Computed values

- Na2LiGa3S3Se3 in P31m: MACE-MPA-0 (machine-learned potential) bulk modulus K 41 GPa
- Al₂InSb₃ in #1: HSE03 theoretical largest eigenvalue gap in the neighborhood of the Fermi level 1.363 eV, theoretical E_gap (HOMO-LUMO) 1.363 eV
- AlIn₂N₃ in #36, neutral V_N center (next to 2 Al), 24-atom cell, from the pure elements: LDA (remark: doubtful: it includes the strain energy of another functional's geometry) defect formation energy 3.45 eV
- FeNiPd in #44, (010)-oriented surface, 5.3 Å film: BLYP magnetic moment 1.36 μB/atom
- Pb₆S₃Se₅Zn₂ in #6, neutral Pb_S center (next to 3 Pb), 32-atom cell, from the pure elements: PET-OMat-S (machine-learned potential) defect formation energy 2.90 eV
- vysotskite (palladium(II) sulfide), As_S center, 1 in 16: SCAN (remark: doubtful: it includes the strain energy of another functional's geometry) energy of substitution 1.16 eV
- BiSb₃Se₃Te₃ in #1, neutral V_Te center (site 3 of 3), 30-atom cell, from the pure elements: PBEsol+D3(BJ) (remark: doubtful: it includes the strain energy of another functional's geometry) defect formation energy 1.86 eV
- Hf2InC MAX phase in P63/mmc: PBEsol electronic DOS in a window of about ±0.4 eV centered on the Fermi energy 0.278 states/eV per atom
- alpha-titanium tribromide, 2D form, 2 layers: r²SCAN largest local magnetic moment (spin contribution) 0.849 Bohr magnetons
- Al₉Nb₂Ti in #12, neutral Cᵢ center, 36-atom cell, from the pure elements: r²SCAN (remark: doubtful: it includes the strain energy of another functional's geometry) defect formation energy 0.80 eV
- Al₂Cu₂Pt, (001) thin film, about 13 Å thick ({110} on the underlying tetragonal axes): PBE+rVV10L electronic DOS in a window of about ±0.2 eV centered on the Fermi energy 0.295 states/eV per atom
- MoS₈Ta₂W in #25: PBE electronic DOS in a window of about ±0.4 eV centered on the Fermi energy 0.329 states/eV per atom
- AlAs₂Ga in #8, (010)-oriented surface, 4.0 Å film: PBEsol average nearest-neighbor distance ⟨dNN⟩ 2.408 Å, film thickness (nucleus to nucleus) 2.498 Å, closest atom–atom distance 2.405 Å
- NbO₆Sr₂Ti in #123, neutral V_Sr center, 30-atom cell: r²SCAN electronic DOS in a window of about ±0.4 eV centered on the Fermi energy 0.129 states/eV per atom
- Zr2TiN3 in P-3m1, (10-10) surface, 10.9 Å film: PBE (remark: doubtful: it includes the strain energy of another functional's geometry) γ_surf 2.56 J/m²
- HfZrO₄ (HZO) in #88, (110)-oriented surface, 7.1 Å film: r²SCAN conduction band minimum below the vacuum level 1.90 eV
- modified-fluorite ruthenium oxide, (110)-oriented surface, 3.4 Å film: r²SCAN electronic DOS in a window of about ±0.2 eV centered on the Fermi energy 0.785 states/eV per atom
- titania (anatase), (110)-oriented surface, 6.7 Å film: PBE average nearest-neighbor distance ⟨dNN⟩ 1.859 Å, film thickness (nucleus to nucleus) 5.636 Å, closest atom–atom distance 1.797 Å
- O₆Si₂Sn in #5, Cl_O center (site 2 of 3), 1 in 24: PBEsol energy of substitution 4.47 eV
- Ti5C2N3 in R-3m, neutral Ti vacancy (site 2 of 3), 40-atom cell, from the pure elements: PBEsol defect formation energy 4.48 eV
- Al₂Si₂Sr in #164, neutral Alᵢ center, 30-atom cell: r²SCAN displacement d_max of the most displaced host atom 0.141 Å
- Hf₂N₃Zr₂ in #160, Nb_Hf center (6-fold site), 1 in 8: PBEsol a-axis length 3.176 Å, c-axis lattice parameter 31.56 Å, average distance from the dopant site to its 6 nearest neighbors 2.274 Å, volumetric strain based on volume per atom -0.651 %
- F₁₀FeGa₂Mn in #12: HSE06 largest local magnetic moment (spin contribution) 4.165 Bohr magnetons
- Co₂GeNi in #225: PBEsol volume per atom 11.0 Å3/atom